First-principles data

HSE06+D3(BJ) run on Hf4Ta4Te3Se [I4mm] finished: energy of formation = -0.65 eV per atom
N12 run on CdHg2SSe2 [Cmc21] finished: energy of formation = -0.28 eV per atom
LAK run on Ir2NiZr [P4/mmm] (remark: doubtful: it includes the strain energy of another functional's geometry) finished: energy of formation = -0.66 eV per atom
HSE06 run on Ag4Se5Sn2 [R-3m] (remark: doubtful: it includes the strain energy of another functional's geometry) finished: energy of formation = -0.16 eV per atom
PBEsol run on YTlGeBr6 [P312] finished: energy of formation = -1.36 eV per atom
optPBE-vdW run on Zr3Al2O [P4132] (remark: doubtful: it includes the strain energy of another functional's geometry) finished: energy of formation = -1.29 eV per atom
r²SCAN+SOC run on AlNbRhRu [P4mm] (remark: doubtful: it includes the strain energy of another functional's geometry) finished: energy of formation = -0.68 eV per atom
rVV10 run on CuAgIrBr6 [R3] finished: energy of formation = -0.55 eV per atom
optPBE-vdW run on Sr4NiS6 [R-3c] (remark: doubtful: it includes the strain energy of another functional's geometry) finished: energy of formation = -1.70 eV per atom
HSE06 run on GaNi2V [I4/mmm] (remark: doubtful: it includes the strain energy of another functional's geometry) finished: energy of formation = -0.31 eV per atom
HSE06 run on AgPdSc2 [P4/mmm] (remark: doubtful: it includes the strain energy of another functional's geometry) finished: energy of formation = -0.67 eV per atom
PET-OMAD-S (machine-learned potential) run on HfTe4Ti [Imma] finished: energy of formation = -0.73 eV per atom